Q: What does PBEsol + SOC give for SrPdSn3 (I4mm)?
A: The plasma frequency along the a axis is 4.7 eV and the plasma energy along the c axis is 3.8 eV.

Q: What does r²SCAN give for NdZn₃ (Pnma, no. 62)?
A: The plasma frequency is 3.3 eV, the Fermi velocity vF (rms) is 0.38 ×10⁶ m/s, the Allen–Dynes logarithmically averaged phonon energy is 10 meV, the Allen–Dynes root-mean-square phonon frequency ω2 is 12 meV, the product λ⟨ω²⟩ of electron-phonon coupling strength and mean-square phonon energy is 98 meV² and the phonon energy at which the cumulative electron-phonon coupling λ(ω) reaches half its total is 9.9 meV.

Q: What does PBEsol + SOC give for Pt₅AlP (P4/mmm, no. 123)?
A: The plasma frequency is 2.8 eV, the Fermi velocity vF (rms) is 0.61 ×10⁶ m/s, the spin-summed Fermi-level DOS is 0.12 per eV per atom, the electron–phonon coupling constant λ is 0.14, the transport electron-phonon coupling constant is 0.15 and the median phonon energy weighted by α_tr²F(ω)/ω is 8.5 meV.

Task: estimate the r²SCAN result for Sc₃MgRu₂ (P4/mmm, no. 123).
Answer: plasma frequency along the a axis 4.6 eV and plasma energy along the c axis 5.0 eV

Task: estimate the r²SCAN result for Rh₂GeAs (Pmc2₁, no. 26).
Answer: plasma frequency 3.6 eV, Fermi velocity vF (rms) 0.69 ×10⁶ m/s, spin-summed Fermi-level DOS 0.16 per eV per atom, electron–phonon coupling constant λ 0.24, transport electron-phonon coupling constant 0.27 and median phonon energy weighted by α_tr²F(ω)/ω 13 meV

Task: estimate the r²SCAN result for ThNi₂H₂ (P6/mmm, no. 191).
Answer: plasma frequency 5.3 eV, Fermi velocity vF (rms) 0.53 ×10⁶ m/s, spin-summed Fermi-level DOS 0.44 per eV per atom, electron–phonon coupling constant λ 0.52, transport electron-phonon coupling constant 0.52 and median phonon energy weighted by α_tr²F(ω)/ω 13 meV

Q: What does r²SCAN give for Zr₅Ge₃ (P6₃/mcm, no. 193)?
A: The plasma frequency is 2.8 eV, the Fermi velocity vF (rms) is 0.39 ×10⁶ m/s, the Allen–Dynes logarithmically averaged phonon energy is 18 meV, the Allen–Dynes root-mean-square phonon frequency ω2 is 20 meV, the product λ⟨ω²⟩ of electron-phonon coupling strength and mean-square phonon energy is 110 meV² and the phonon energy at which the cumulative electron-phonon coupling λ(ω) reaches half its total is 17 meV.

Task: estimate the r²SCAN result for LaZn₂Al₂ (I4/mmm, no. 139).
Answer: plasma frequency 4.8 eV, Fermi velocity vF (rms) 0.76 ×10⁶ m/s, Allen–Dynes logarithmically averaged phonon energy 16 meV, Allen–Dynes root-mean-square phonon frequency ω2 21 meV, product λ⟨ω²⟩ of electron-phonon coupling strength and mean-square phonon energy 120 meV² and phonon energy at which the cumulative electron-phonon coupling λ(ω) reaches half its total 15 meV

Task: estimate the r²SCAN result for CrB-type SrSi.
Answer: plasma frequency 2.3 eV, Fermi velocity vF (rms) 0.45 ×10⁶ m/s, spin-summed Fermi-level DOS 0.28 per eV per atom, electron–phonon coupling constant λ 0.18, transport electron-phonon coupling constant 0.20 and median phonon energy weighted by α_tr²F(ω)/ω 23 meV

Q: What does r²SCAN give for ScPtGe (Pnma)?
A: The plasma frequency is 4.0 eV, the Fermi velocity vF (rms) is 0.54 ×10⁶ m/s, the spin-summed Fermi-level DOS is 0.36 per eV per atom, the electron–phonon coupling constant λ is 0.46, the transport electron-phonon coupling constant is 0.46 and the median phonon energy weighted by α_tr²F(ω)/ω is 14 meV.

Q: What does PBEsol + SOC give for Pd₅Au₂In (I4/mmm, no. 139)?
A: The plasma frequency is 3.8 eV, the Fermi velocity vF (rms) is 0.41 ×10⁶ m/s, the Allen–Dynes logarithmically averaged phonon energy is 11 meV, the Allen–Dynes root-mean-square phonon frequency ω2 is 14 meV, the product λ⟨ω²⟩ of electron-phonon coupling strength and mean-square phonon energy is 25 meV² and the phonon energy at which the cumulative electron-phonon coupling λ(ω) reaches half its total is 12 meV.

Task: estimate the r²SCAN result for Y₃Mg₇Ru (P6₃/mmc, no. 194).
Answer: plasma frequency along the a axis 2.9 eV and plasma energy along the c axis 3.2 eV

Q: What does r²SCAN give for half-Heusler MgNiBi (F-43m, no. 216)?
A: The plasma frequency is 5.7 eV, the Fermi velocity vF (rms) is 0.72 ×10⁶ m/s, the spin-summed Fermi-level DOS is 0.47 per eV per atom, the electron–phonon coupling constant λ is 0.29, the transport electron-phonon coupling constant is 0.28 and the median phonon energy weighted by α_tr²F(ω)/ω is 17 meV.

Q: What does r²SCAN give for SrAu₂Si₂ (I4/mmm, no. 139)?
A: The plasma frequency along the a axis is 5.4 eV and the plasma energy along the c axis is 6.2 eV.

Q: What does PBEsol + SOC give for WMo₃ (P2/m, no. 10)?
A: The plasma frequency is 8.0 eV, the Fermi velocity vF (rms) is 0.84 ×10⁶ m/s, the spin-summed Fermi-level DOS is 0.53 per eV per atom, the electron–phonon coupling constant λ is 0.38, the transport electron-phonon coupling constant is 0.35 and the median phonon energy weighted by α_tr²F(ω)/ω is 23 meV.

Q: What does r²SCAN give for Ti5Si3O (P63/mcm)?
A: The plasma frequency is 2.6 eV, the Fermi velocity vF (rms) is 0.28 ×10⁶ m/s, the Allen–Dynes logarithmically averaged phonon energy is 29 meV, the Allen–Dynes root-mean-square phonon frequency ω2 is 33 meV, the product λ⟨ω²⟩ of electron-phonon coupling strength and mean-square phonon energy is 310 meV² and the phonon energy at which the cumulative electron-phonon coupling λ(ω) reaches half its total is 28 meV.

Task: estimate the r²SCAN result for HoIr2 (Fd-3m).
Answer: plasma frequency 2.5 eV, Fermi velocity vF (rms) 0.29 ×10⁶ m/s, Allen–Dynes logarithmically averaged phonon energy 11 meV, Allen–Dynes root-mean-square phonon frequency ω2 12 meV, product λ⟨ω²⟩ of electron-phonon coupling strength and mean-square phonon energy 54 meV² and phonon energy at which the cumulative electron-phonon coupling λ(ω) reaches half its total 10 meV

Task: estimate the r²SCAN result for YTaB₄ (P6/mmm, no. 191).
Answer: plasma frequency 4.7 eV, Fermi velocity vF (rms) 0.78 ×10⁶ m/s, Allen–Dynes logarithmically averaged phonon energy 40 meV, Allen–Dynes root-mean-square phonon frequency ω2 56 meV, product λ⟨ω²⟩ of electron-phonon coupling strength and mean-square phonon energy 660 meV² and phonon energy at which the cumulative electron-phonon coupling λ(ω) reaches half its total 50 meV

Task: estimate the r²SCAN result for NdRh₂P₂ (P4/nmm, no. 129).
Answer: plasma frequency 3.6 eV, Fermi velocity vF (rms) 0.39 ×10⁶ m/s, Allen–Dynes logarithmically averaged phonon energy 19 meV, Allen–Dynes root-mean-square phonon frequency ω2 24 meV, product λ⟨ω²⟩ of electron-phonon coupling strength and mean-square phonon energy 330 meV² and phonon energy at which the cumulative electron-phonon coupling λ(ω) reaches half its total 18 meV

Q: What does r²SCAN give for Y₃Ag₄Ge₄ (Immm, no. 71)?
A: The plasma frequency is 3.0 eV, the Fermi velocity vF (rms) is 0.58 ×10⁶ m/s, the Allen–Dynes logarithmically averaged phonon energy is 11 meV, the Allen–Dynes root-mean-square phonon frequency ω2 is 14 meV, the product λ⟨ω²⟩ of electron-phonon coupling strength and mean-square phonon energy is 50 meV² and the phonon energy at which the cumulative electron-phonon coupling λ(ω) reaches half its total is 13 meV.

Q: What does PBEsol + SOC give for HfVSi (P4/nmm, no. 129)?
A: The plasma frequency is 3.6 eV, the Fermi velocity vF (rms) is 0.43 ×10⁶ m/s, the Allen–Dynes logarithmically averaged phonon energy is 23 meV, the Allen–Dynes root-mean-square phonon frequency ω2 is 30 meV, the product λ⟨ω²⟩ of electron-phonon coupling strength and mean-square phonon energy is 190 meV² and the phonon energy at which the cumulative electron-phonon coupling λ(ω) reaches half its total is 27 meV.

Q: What does r²SCAN give for Pd₅Al₃ (Pbam, no. 55)?
A: The plasma frequency is 3.8 eV, the Fermi velocity vF (rms) is 0.48 ×10⁶ m/s, the spin-summed Fermi-level DOS is 0.35 per eV per atom, the electron–phonon coupling constant λ is 0.27, the transport electron-phonon coupling constant is 0.29 and the median phonon energy weighted by α_tr²F(ω)/ω is 14 meV.

Q: What does r²SCAN give for SrPdCd₂ (Cmcm, no. 63)?
A: The plasma frequency is 4.6 eV, the Fermi velocity vF (rms) is 0.58 ×10⁶ m/s, the spin-summed Fermi-level DOS is 0.57 per eV per atom, the electron–phonon coupling constant λ is 0.43, the transport electron-phonon coupling constant is 0.41 and the median phonon energy weighted by α_tr²F(ω)/ω is 9.7 meV.

Task: estimate the GGA-PBEsol result for CrPd₅ (P-62m, no. 189).
Answer: plasma energy ħω_p per spin 2.3 eV, Fermi-level DOS for each spin direction 0.91 per eV per atom, EPC constant λ (each spin) 0.52 and electron–phonon transport coupling constant λtr for carriers of either spin 0.54

Q: What does r²SCAN give for Pd3Te2 (R32)?
A: The plasma frequency is 3.7 eV, the Fermi velocity vF (rms) is 0.59 ×10⁶ m/s, the Allen–Dynes logarithmically averaged phonon energy is 13 meV, the Allen–Dynes root-mean-square phonon frequency ω2 is 15 meV, the product λ⟨ω²⟩ of electron-phonon coupling strength and mean-square phonon energy is 47 meV² and the phonon energy at which the cumulative electron-phonon coupling λ(ω) reaches half its total is 14 meV.

Task: estimate the r²SCAN result for L12 Ni₃Ge.
Answer: plasma frequency 1.9 eV, Fermi velocity vF (rms) 0.16 ×10⁶ m/s, Allen–Dynes logarithmically averaged phonon energy 16 meV, Allen–Dynes root-mean-square phonon frequency ω2 20 meV, product λ⟨ω²⟩ of electron-phonon coupling strength and mean-square phonon energy 47 meV² and phonon energy at which the cumulative electron-phonon coupling λ(ω) reaches half its total 19 meV

Q: What does r²SCAN give for CaNiCu (Imma)?
A: The plasma frequency is 3.6 eV, the Fermi velocity vF (rms) is 0.49 ×10⁶ m/s, the Allen–Dynes logarithmically averaged phonon energy is 15 meV, the Allen–Dynes root-mean-square phonon frequency ω2 is 17 meV, the product λ⟨ω²⟩ of electron-phonon coupling strength and mean-square phonon energy is 48 meV² and the phonon energy at which the cumulative electron-phonon coupling λ(ω) reaches half its total is 16 meV.

Task: estimate the r²SCAN result for YAu₂Si₂ (I4/mmm, no. 139).
Answer: plasma frequency along the a axis 5.0 eV and plasma energy along the c axis 5.0 eV

Task: estimate the r²SCAN result for Tm₂Au₂Sn (P4₂/mnm, no. 136).
Answer: plasma frequency along the a axis 2.8 eV and plasma energy along the c axis 4.1 eV

Task: estimate the r²SCAN result for hcp Zn.
Answer: plasma frequency 9.3 eV, Fermi velocity vF (rms) 1.58 ×10⁶ m/s, spin-summed Fermi-level DOS 0.19 per eV per atom, electron–phonon coupling constant λ 0.46, transport electron-phonon coupling constant 0.47 and median phonon energy weighted by α_tr²F(ω)/ω 8.8 meV
In the lab, it shows a plasma energy of 10 eV and an electron–phonon coupling constant of 0.37.

Task: estimate the GGA-PBEsol result for Ni4Pt3 (Immm).
Answer: ħω_p (majority spin) 4.4 eV, Fermi-level DOS of majority-spin electrons 0.20 per eV per atom, e–ph coupling parameter λ_maj of majority-spin electrons 0.10, transport EPC parameter in the majority spin channel 0.093, Drude plasma energy ħω_p in the minority-spin channel 4.2 eV and minority-spin density of states at the Fermi level 1.19 per eV per atom

Q: What does r²SCAN give for Cu3AsS4 (P-43m)?
A: The plasma frequency is 2.1 eV, the Fermi velocity vF (rms) is 0.36 ×10⁶ m/s, the spin-summed Fermi-level DOS is 0.24 per eV per atom, the electron–phonon coupling constant λ is 0.25, the transport electron-phonon coupling constant is 0.34 and the median phonon energy weighted by α_tr²F(ω)/ω is 18 meV.